Computed values

At the DFT-PBEsol level, MnCo2Ni4Pt in Fmm2 shows a near-Fermi-level density of states (DOS, window half-width ≈ 0.4 eV) of 1.115 states/eV per atom, a spin polarisation near the Fermi level of -47.23 %, a largest local magnetic moment (spin contribution) of 3.228 μB and an enthalpy of mixing ΔH_mix from the Fmm2 end members MnCo2Ni5 and MnCo2Pt5 of -10.77 meV/atom.
At the DFT-HSE06 level, a Nb dopant on a Ta site in tantalum dioxide (TaO2) in I41/a, #88 (site fraction 1/8) (remark: doubtful: it includes the strain energy of another functional's geometry) shows a substitution energy E_sub of -0.03 eV.
According to DFT-HSE06, a neutral missing O atom (site 1 of 6) in CuO6WZn2 in P1, #1 (30-atom simulation cell) (remark: doubtful: the result may owe much to the strain of another method's geometry) has a computed largest eigenvalue gap in the neighborhood of the Fermi level of 0.627 eV and a computed E_LUMO − E_HOMO of 0.627 eV.
According to DFT-r2SCAN, a slab cut parallel to the (110) plane of AlPt2Ti (film thickness ~8 Å) has a near-Fermi-level density of states (DOS, window half-width ≈ 0.2 eV) of 0.748 states/eV per atom.
According to r²SCAN+D3(BJ), ordered PtSe1.2Te0.8 in P-3m1, #164 has a near-Fermi-level density of states (DOS, window half-width ≈ 0.4 eV) of 0.317 states/eV per atom.
According to DFT-PBEsol, the (110) face of NiPdSb in F-43m, #216 (film thickness 4.1 Å) has a near-Fermi-level density of states (DOS, window half-width ≈ 0.2 eV) of 0.802 states/eV per atom.
According to DFT-r2SCAN, a neutral La-on-Y antisite in La2NiY in Pnma, #62 (32-atom cell, chemical potentials of the pure elements) has a defect formation enthalpy ΔHf of -0.01 eV.
According to rev-vdW-DF2, HgPb3Se6Sn2 in P-1, #2 has a near-Fermi-level density of states (DOS, window half-width ≈ 0.4 eV) of 0.180 states/eV per atom.
According to rMS-RPBEl, a Zn dopant on a Cu site in AuCuIn in I4mm, #107 (site fraction 1/9) has a near-Fermi-level density of states (DOS, window half-width ≈ 0.4 eV) of 0.303 states/eV per atom.
According to DFT-r2SCAN, PtAg3Cu4 in Pmm2 has a near-Fermi-level density of states (DOS, window half-width ≈ 0.4 eV) of 0.252 states/eV per atom.
According to DFT-r2SCAN, the (10-10) face of As2MoSc6 in P-62m, #189 (film thickness 6.3 Å) has a near-Fermi-level density of states (DOS, window half-width ≈ 0.2 eV) of 0.698 states/eV per atom.
According to DFT-PBEsol, the (0001) face of Co2CuNi3 in P-3m1, #164 (film thickness 12.1 Å) has a specific surface energy of 2.09 J/m2.
At the SCAN+rVV10 level, Ta2WGe6 in C222 (remark: doubtful: it includes the strain energy of another functional's geometry) shows a formation energy per atom of -0.13 eV/atom.
At the DFT-PBEsol level, Cu4In2SbSn in Pm, #6 shows a mass density of 8.550 g/cm^3, an average nearest-neighbor distance ⟨dNN⟩ of 2.594 angstrom, an a-axis lattice constant of 5.216 angstrom, a unit cell dimension b of 4.063 angstrom, a c-axis length of 6.637 angstrom and a conventional unit cell angle β of 90.19 degrees.
According to r²SCAN+D3(BJ), a C dopant on an O site in Ba2LaO6Ru in R-3, #148 (site fraction 1/18) (remark: not the ground state) has a M_tot per cell of 7 μB and a largest local magnetic moment (spin contribution) of 1.813 μB.
According to r²SCAN+D3(BJ)-ATM, F substituting for O (site 4 of 6) in AlNbO4 in P2 (1 in 24) (remark: doubtful: differences from other cells or methods may come from unequal k-meshes, smearings or other settings) has a largest local magnetic moment (spin contribution) of 0.370 μB.